Simulation summary

Compound  Space group  Theory  B_0 [GPa]  lab value
monoclinic Cu4Ba3Si4  #12  DFT-r2SCAN  42  -
monoclinic dicalcium pyrophosphate (Ca2P2O7)  #12  DFT-r2SCAN  99  -
orthorhombic Sm2SiO4Te  #57  DFT-r2SCAN  120  -
monoclinic ScAgSi2O6  #15  DFT-r2SCAN  124  -
rhombohedral Y2P  #166  r2SCAN+rVV10  58  -
TaPd5Zn  P4/mmm  DFT-r2SCAN  171  -
La4CoSn2  I4/mmm  DFT-r2SCAN  53  -
β-titanium(IV) hydrogen phosphate  -  r2SCAN+rVV10  44  -
orthorhombic manganese(III) arsenate (MnAsO4)  #65  r2SCAN+U  169  -
2H-gallium(III) arsenide  -  DFT-r2SCAN  72  GaAs (cubic, F-43m): bulk modulus = 75 GPa
triclinic WSrF6  #2  r2SCAN+U  31  -
Sr2IrCuIn4  Amm2  DFT-r2SCAN  54  -
monoclinic AuPd8Fe2  #12  DFT-r2SCAN  176  -
monoclinic Ru2O5  #12  DFT-r2SCAN  125  -
CrVSe4  P2/m  r2SCAN+rVV10  36  -
CaGeO3  C2/c  DFT-r2SCAN  95  CaGeO3 (GdFeO3-type perovskite, Pnma): bulk modulus = 194 GPa (isothermal, from high-pressure compression)
hexagonal Nb3NiSe6  #182  DFT-r2SCAN  75  -
monoclinic AgPd2RhBa8  #10  DFT-r2SCAN  18  -
RhSbO4  P21/c  DFT-r2SCAN  221  -
tetragonal ZrCa2F8  #121  DFT-r2SCAN  91  -
tetragonal Zn12Er  #139  DFT-r2SCAN  96  -
Y2Zn  I4/mmm  DFT-r2SCAN  53  -
triclinic C10H8ClCuN2S  #2  r2SCAN+rVV10  15  -
triclinic Ti2Mn2LaSr3O12  #1  r2SCAN+U  176  -